DFT results

According to r2SCAN+rVV10, SiH2(NHtBu)2 adsorbed on β-Si3N4(0001) with 6.0 NH2 and 6.0 NH per nm² (coverage 0.67 per nm², intact) (remark: not checked against measurements) has an adsorption energy (negative if bound) of -0.72 eV.
At the optB88-vdW//rev-vdW-DF2 level, NO adsorbed on Mo(110) precovered with 10.7 O per nm² (1.12 nm² cell) (remark: the same calculation in rev-vdW-DF2 missed its lab check on clean surfaces; the layer rearranges into a higher form than its reference, and a lower one may exist; the layer has a lower arrangement that the search missed) shows an adsorption energy E_ads (negative = bound) of -3.02 eV and a shift in adsorption energy vs. the clean surface (positive if weaker) of 0.78 eV.
At the r2SCAN+rVV10//rev-vdW-DF2 level, AlCl₃ adsorbed on the W(110) surface (remark: the same calculation in rev-vdW-DF2 missed its lab check; some starts fell apart, so it may be short-lived) shows an adsorption energy E_ads (negative = bound) of -2.73 eV and a formation energy referenced to solid Al and gas-phase HCl and H₂ of -5.86 eV.
According to r2SCAN+rVV10, HfCp2Me2 adsorbed on hydroxylated α-Al2O3(0001), with 15.3 bridging OH per nm² (coverage 0.73 per nm², intact) (remark: not checked against measurements) has an adsorption energy (negative if bound) of -0.92 eV.
According to rev-vdW-DF2//r2SCAN+rVV10, atomic F adsorbed on Si(100)-(2×1), with one H on each dimer atom (coverage 0.85 per nm²) (remark: not checked against measurements; a bond of the surface opens) has an adsorption energy (negative if bound) of -3.86 eV and an adsorption energy using one-half the total energy of free F₂ as the zero of -2.69 eV.
At the RPBE-D3//r2SCAN+rVV10 level, GaMe3 adsorbed on bare α-quartz SiO2(0001), closed by siloxane bridges (coverage 0.70 per nm², intact) (remark: not checked against measurements) shows an adsorption energy (negative if bound) of -0.44 eV.
According to RPBE-D3//r2SCAN+rVV10, XeF2 adsorbed on hydroxylated monoclinic HfO2(-111), with 2.3 terminal OH, 2.3 bridging OH and 2.3 H2O per nm² (coverage 0.76 per nm², intact) (remark: not checked against measurements; at best metastable, as a reacted form is lower in r2SCAN+rVV10) has an adsorption energy (negative if bound) of -0.46 eV.
At the rev-vdW-DF2 level, acetone adsorbed on TiN(111), with a full layer of O in the places of the next N (intact molecule, surface coverage 1.08 nm^-2) (remark: not checked against measurements; an idealized termination; a bond of the surface opens) shows an adsorption energy (negative if bound) of -0.66 eV.
At the vdW-DF2 level, SiH₃Cl adsorbed on Ru(0001) precovered with 1 ML H in fcc hollows (intact molecule, surface coverage 0.99 nm^-2) (remark: not checked against measurements) shows an adsorption energy (negative if bound) of -0.27 eV.
According to rev-vdW-DF2//r2SCAN+rVV10, Hf(NEt2)4 adsorbed on hydroxylated anatase TiO2(001), with 4.7 terminal OH per nm² (coverage 0.39 per nm², intact) (remark: not checked against measurements; the gap nearly closes, so it's sensitive to the cell and method; the real surface's reconstruction is left out; at best metastable, as a reacted form is lower in r2SCAN+rVV10) has an adsorption energy (negative if bound) of -0.84 eV.
According to r2SCAN+rVV10, Hf(NEtMe)4 adsorbed on fluorinated monoclinic ZrO2(-111), with 18.0 F per nm² (intact molecule, surface coverage 0.75 nm^-2) (remark: not checked against measurements; partly dissociated, with a bond stretched by over 18%; the surface is metastable, as it has a lower form; a bond of the surface opens) has an adsorption energy (negative if bound) of -1.61 eV.
At the ωB97M-V//r2SCAN+rVV10 level, AlMe2Cl adsorbed on bare β-Ga2O3(010) (intact molecule, surface coverage 0.73 nm^-2) (remark: not checked against measurements; counts from the monomer, though the vapour can be largely dimers; the surface is metastable, as it has a lower form; at best metastable, as a reacted form is lower in r2SCAN+rVV10) shows an adsorption energy (negative if bound) of -3.12 eV.